Calculated properties

formula & space group & theory & calculated band-gap energy [eV] & measured \\
\hline
tetragonal Ta$_{2}$Co & I4/mcm & TM & 0.00 & band gap = 0 eV (C16, a metal, no gap) \\